Simulation summary

With rev-vdW-DF2, we obtain for Ba2Pt5Ga4 in Fmmm a density of states within about 0.4 eV of the Fermi level of 0.398 states/eV per atom.

Calculations on a (11-20) slab of CoMn3V2Si2 in R3m, no. 160 (5.9 Å film) with GGA-PBEsol (remark: doubtful) yield a work function of 4.77 eV.

With GGA-PBEsol, we obtain for neutral Ir on the Sc site (next to 8 Ru) in IrRu2Sc3 in P4/mmm, no. 123 (24-atom cell) a density of states within about 0.4 eV of the Fermi level of 0.561 states/eV per atom.

Calculations on La3Pt2Cu4 in C2/m with WC yield a density of states within about 0.2 eV of the Fermi level of 0.652 states/eV per atom.

With GGA-PBEsol, we obtain for MoZr2O6 in C2/m, no. 12 a reflectance at 589 nm of 20.60 %, a refractive index at 589 nm of 2.596, an extinction coefficient at 589 nm of 0.384, a refractive index at 193 nm of 2.381 and an extinction coefficient at 193 nm of 1.001.

With GGA-PBEsol, we obtain for the (010) surface of InAu2SnBi in C2/m (6.7 Å film) a work function of 4.32 eV.

With r²SCAN, we obtain for Cu5Pd2 in C2/m, no. 12 a volume of 12.6 Å³ per atom.

Calculations on neutral Au on the Cu site in Cu2AuY3Mg3 in P31m, no. 157 (27-atom cell) with r²SCAN yield a density of states within about 0.4 eV of the Fermi level of 0.794 states/eV per atom.

With r²SCAN, we obtain for Ba incorporated on the Cs sublattice (3-fold site) in In2Cs4S5 in P-1, no. 2 (1 in 16) a lattice constant a of 8.073 Å, a lattice constant b of 9.720 Å, a lattice constant c of 11.10 Å, a mean distance from the doped site to its 3 nearest neighbours of 3.195 Å and a change in volume per atom of 0.457 %.

Calculations on neutral Ni on the Pt site in Al6Ni5Pt in P4/mmm, no. 123 (48-atom cell) with r²SCAN yield a mean outward shift of the defect site's first shell of neighbours of -0.043 Å and a largest shift of a host atom of 0.084 Å.

Calculations on a (010) slab of MgSiPAs in Cc, no. 9 (8.3 Å film) with SCAN yield a calculated band gap of 1.12 eV.

With r2SCAN+D3(BJ), we obtain for Zr5Si3N in P63/mcm a density of states within about 0.4 eV of the Fermi level of 0.401 states/eV per atom.

Calculations on BiPd8Sr4Sb3 in Fmm2, no. 42 with r²SCAN yield a volume of 24.0 Å³ per atom.

Calculations on a (100) slab of Co2Sc2Si in Immm, no. 71 (5.6 Å film) with GGA-PBEsol yield a surface energy of 2.00 J/m².

With GGA-PBEsol, we obtain for Al substituting for Ga in PuGa3 in P63/mmc (1 in 18) (remark: not the ground state) a density of states within about 0.4 eV of the Fermi level of 1.789 states/eV per atom, a spin polarisation near the Fermi level of 75.55 %, a net spin moment of the cell of 32.03 μB and a largest spin moment on one atom of 4.822 μB.

With WC, we obtain for spinel zinc gallium oxide (remark: doubtful: it includes the strain energy of another functional's geometry) a formation energy of -1.85 eV per atom.